DFT results

We ran GGA-PBE on a (10-10) slab of PtTe2 (about 14 Å thick, with Se for the outermost Te) and found that its work function Φ is 5.31 eV.